Computed values

r2SCAN+D3(BJ) run on GaInS2 in R3m, +0.5% uniaxial strain along [0001] finished: frequency of the lowest Γ-point optical mode (negative values denote imaginary frequencies) = 20.61 cm⁻¹